Simulation summary

compound, space group, functional, result
BeZnAt4, #5, PET-MAD-S 1.6+D3(BJ) (machine-learned potential), ω_max(Γ) of the simulation cell 379.0 cm^-1; mixing enthalpy with respect to Ibam BeAt2 and Ibam ZnAt2 5.538 meV/atom
BiSbS2O2, Cmcm, DFT-PBEsol, ω_max(Γ) of the simulation cell 510.9 cm^-1
RbNaAg2Se2Te4, C2, DFT (r2SCAN), ω_max(Γ) of the simulation cell 180.1 cm^-1
Ge2PtSe6, #12, r2SCAN+rVV10, ω_max(Γ) of the simulation cell 267.6 cm^-1
Cu2ZnSnSeS3, Cm, hybrid DFT (HSE06), ω_max(Γ) of the simulation cell 331.6 cm^-1; mixing enthalpy with respect to P-42m Cu2ZnSnS4 and P-42m Cu2ZnSnSe4 5.057 meV/atom
AgTlInAlF6, F-43m, AM05, ω_max(Γ) of the simulation cell 541.8 cm^-1
BaPtTe, #109, SevenNet-l3i5 (machine-learned potential), ω_max(Γ) of the simulation cell 142.6 cm^-1
Ti2CuHg, #123, MACE-MPA-0 (machine-learned potential), ω_max(Γ) of the simulation cell 260.1 cm^-1; mixing enthalpy with respect to P4/mmm TiHg and P4/mmm TiCu 20.39 meV/atom
Ra2SrSe3, #71, DFT-PBEsol, ω_max(Γ) of the simulation cell 138.6 cm^-1
SnHfSi2O7, #5, r2SCAN+D3(BJ)-ATM, ω_max(Γ) of the simulation cell 1028 cm^-1
Ca2MgN2, #9, DFT (r2SCAN), ω_max(Γ) of the simulation cell 512.1 cm^-1; mixing enthalpy with respect to R-3c Ca3N2 and R-3c Mg3N2 56.26 meV/atom
Cs2RbNbSe3Te, #8, DFT (r2SCAN), ω_max(Γ) of the simulation cell 317.9 cm^-1; mixing enthalpy with respect to R3m Rb3NbSe3Te and R3m Cs3NbSe3Te 1.155 meV/atom